Calculated properties

Q: What does HISS give for the Ti(Hf)-Hᵢ complex in m-hafnia (μ_tot(q = -1) = 0 μB, μ_tot(q = -2) = 1 μB, q = -1 in a metastable atomic configuration) (remark: one charge is never the lowest (negative U); the pair isn't bound at some charges; such values missed their lab check)?
A: The emission bandwidth at 0 K for electron capture by a center of charge -1 is 0.63 eV.

Q: What does r2SCAN give for a Ta(Al) center in aluminum nitride (spin-polarized, total moment 0 μB at charge state +2 and 1 μB at charge state +1) (remark: such values missed their lab check)?
A: The emission bandwidth at 0 K for electron capture by a center of charge +2 is 0.47 eV and the free-to-bound emission linewidth at 0 K (hole capture in charge state +1) is 0.50 eV.

Q: What does HISS give for the Si(C)-Oᵢ complex in 4H-silicon carbide (at the k site of C, total magnetic moment 1 μ_B for q = +3 and 0 μ_B for q = +2) (remark: one charge is never the lowest (negative U); such values missed their lab check)?
A: The emission bandwidth at 0 K for electron capture by a center of charge +3 is 0.44 eV.

Q: What does HSE06 give for a Hg(Al) center in alpha-aluminum oxide (spin-polarized, total moment 1 μB at charge state -2 and 0 μB at charge state -3) (remark: such values missed their lab check)?
A: The free-to-bound emission linewidth at 0 K (hole capture in charge state -3) is 0.67 eV.

Task: estimate the HSE06 result for a vacancy of C next to a vacancy of C in C (space group Fd-3m) (net spin 0 μB at charge +2 and 1 μB at charge +1) (remark: such values missed their lab check).
Answer: emission bandwidth at 0 K for electron capture by a center of charge +2 0.21 eV

Task: estimate the HISS result for the B(Ga)-V(N) complex in gallium(III) nitride (spin-polarized, total moment 0 μB at charge state +3 and 1 μB at charge state +2) (remark: one charge is never the lowest (negative U); such values missed their lab check).
Answer: emission bandwidth at 0 K for electron capture by a center of charge +3 0.42 eV

Task: estimate the HSE06 result for the Ga(As)-Hᵢ complex in gallium(III) arsenide (spin-polarized, total moment 1 μB at charge state 0 and 0 μB at charge state -1) (remark: such values missed their lab check).
Answer: emission bandwidth at 0 K for electron capture by a center of charge 0 0.17 eV and free-to-bound emission linewidth at 0 K (hole capture in charge state -1) 0.12 eV

Q: What does DD-r2SCAN give for a Co(Y) center in cubic yttria (space group Ia3̄) (Y site with 6 O ligands, mean bond length 2.28 Å, net spin moment 3 μB when the charge is +1 and 4 μB when it is 0, metastable geometry at charge +1) (remark: the same atoms are lower as another defect; such values missed their lab check)?
A: The emission bandwidth at 0 K for electron capture by a center of charge +1 is 0.54 eV.

Task: estimate the r2SCAN result for a Rh(Ga) center in gallium(III) phosphide (spin-polarized, total moment 1 μB at charge state +1 and 0 μB at charge state 0) (remark: the spin is unsure; a lower electronic state was found; such values missed their lab check).
Answer: free-to-bound emission linewidth at 0 K (hole capture in charge state 0) 0.14 eV

Task: estimate the HISS result for the C(O)-Cuᵢ complex in α-quartz silicon dioxide (space group P3₂21) (μ_tot(q = 0) = 1 μB, μ_tot(q = -1) = 0 μB, q = -1 in a metastable atomic configuration) (remark: such values missed their lab check).
Answer: emission bandwidth at 0 K for electron capture by a center of charge 0 0.61 eV and free-to-bound emission linewidth at 0 K (hole capture in charge state -1) 0.62 eV